| Crystal | System | Method | Remark | d_avg(Rh–B) [Å] | d_avg(Rh–C) [Å] | Nearest H–H distance between neighbouring molecules [Å] | Shortest intermolecular C···H distance [Å] | Shortest intermolecular B···H distance [Å] |
|---|---|---|---|---|---|---|---|---|
| solid Rh(cod)(C5H6B) (C5H6B has SMILES B1C=CC=C[CH-]1) | molecular crystal, space group P21/c, 4 formula units per primitive cell, an ordered model of a disordered crystal | rev-vdW-DF2 | the crystal's bond lengths may be wrong, to judge by measurements | 2.369 | 2.232 | 2.02 | 2.75 | 3.04 |